We ran r2SCAN+U on Ca2TaVO6 in P21/m and found that its magnetization M is 0.00 Bohr magnetons per atom.
We ran r2SCAN+rVV10 on the (10-10) surface of γ-In2Se3 in P61 and found that its surface energy per unit area is 0.49 J/m^2.
When interstitial Na in ZnIn2GeN4 in I-42m is calculated with DFT-r2SCAN, the change in total magnetization of the cell upon insertion of one Na atom is 0.00 Bohr magnetons.
We ran DFT-r2SCAN on the point defect V_O^× in Ag2InGaO4 in P-3m1, no. 164 (in the oxygen-rich limit) and found that its defect formation enthalpy ΔHf is 3.44 eV.
We ran DFT-r2SCAN on a (0001)-oriented Zr5CdBi3 surface in P6_3/mcm, no. 193 and found that its work function φ is 3.34 eV.
When a (110)-oriented CaPd5Ge2 surface in Immm, no. 71 is calculated with DFT-r2SCAN, the work function φ is 3.96 eV.
When the (001) surface of Ag8Hg3Ge4MoO16 in C2 is calculated with DFT-r2SCAN, the surface energy per unit area is 0.30 J/m^2.
When Co3In7 in Im-3m is calculated with DFT-r2SCAN, the theoretical energy band gap is 0.00 eV.
We ran RPBE on a (0001)-oriented InHf4N3 surface in P6_3/mmc, no. 194 (remark: on the Hf side of (0001), with the saddle 1.40 eV below the gas) and found that its activation barrier Ea for dissociating gaseous CO on the surface, calculated with the RPBE functional is 0.00 eV.
We ran DFT-r2SCAN on a (0001)-oriented Sc4Ti3O12 surface in R-3, no. 148 and found that its E_ads(H2O) on a metal or metalloid ion is -0.79 eV, its E_ads(CO) on a metal or metalloid ion is -0.33 eV and its adsorption energy difference (CO minus H2O) at a metal or metalloid cation site is 0.46 eV.
When V4W3Al in R3m, no. 160 is calculated with DFT-r2SCAN, the cell volume per atom is 14.5 Å3/atom.
When Hf3InC2 in P63/mmc is calculated with DFT-r2SCAN, the shear modulus G is 119 GPa and the Young's modulus is 286 GPa.
When MoAl6 in Cmcm is calculated with DFT-r2SCAN, the theoretical density is 3.69 g cm⁻³, the ΔE vs. competing phases is 123 meV atom⁻¹, the cohesion energy is 4.00 eV/atom and the N(EF) is 0.37 per eV per atom.
We ran DFT-r2SCAN on α-silver vanadium trioxide (spin-paired calculation) and found that its theoretical density is 4.76 g cm⁻³ and its cohesion energy is 5.06 eV/atom. In experiments on AgVO3 (orthorhombic), the density is 5200 kg/m³.
When chalcopyrite magnesium germanium diphosphide (face: (2 1 1)) is calculated with r2SCAN+rVV10, the Wulff-averaged surface energy is 0.97 J/m^2, the proportion of the equilibrium particle surface occupied by the dominant facet type is 41 %, the Wulff shape flatness is 1.04, the equilibrium crystal shape (ECS) elongation is 1, the Wulff shape sphericity Ψ is 0.95 and the formation energy at a particle size of 5 nm is -0.222 eV/atom.
We ran the study of adsorption in HSE06 (starting from r2SCAN+rVV10's structures) on the (11-20) facet of caesium hexafluorouranate(V) (CsUF6) in R-3, no. 148 and found that its E_ads of CO (HSE06) is -0.08 eV.
When Ag6MgS4 in P42/nmc is calculated with r2SCAN+rVV10, the formation energy per atom is -0.34 eV/atom.
When VPd15B8 in Cm, no. 8 is calculated with DFT (LDA), the magnetization M is 0.00 Bohr magnetons per atom.
We ran r2SCAN+rVV10 on the (001) surface of Pb5Bi3 in Amm2 and found that its surface energy per unit area is 0.47 J/m^2.
We ran DFT-r2SCAN on LiMg14AlO16 in Pmmm, no. 47 and found that its shear modulus G is 133 GPa and its Young's modulus is 315 GPa.
We ran HSEsol on Sr8Ca15ZnSb16 in Cm, no. 8 (spin-paired calculation) and found that its formation energy per atom is -1.14 eV/atom.
We ran r2SCAN+rVV10 on a (001)-oriented Ag3BiTe4 surface in P-1, no. 2 and found that its surface energy per unit area is 0.45 J/m^2.
When orthorhombic BiSbSe3 in Pnma is calculated with r2SCAN+D4, the theoretical density is 6.66 g cm⁻³ and the ΔE vs. competing phases is 6 meV atom⁻¹.
We ran DFT-r2SCAN on BaLaAuS3 in Pnma, no. 62 and found that its theoretical density is 5.40 g cm⁻³, its ΔE vs. competing phases is 114 meV atom⁻¹ and its cohesion energy is 4.84 eV/atom.